First-principles data

1. Si vacancy with 3 N in place of 3 C beside it near the interface of nitrided SiO2 on the polar faces of 4H-SiC, 3.2 Å into the 4H-SiC from interface 1, the Si face, (0001), of 4H-SiC against nitrided SiO2: r²SCAN (remark: one site in one model; the same calculation in HSE06 missed its lab check) thermodynamic charge-state transition energy (+1/0) measured from the valence band top of 4H-SiC 1.03 eV, thermodynamic charge-state transition energy (0/-1) measured from the valence band top of 4H-SiC 1.18 eV